AsB3N2 (I-4m2), -1% uniaxial strain along [100] by PBEsol -> theoretical bandgap energy 0.43 eV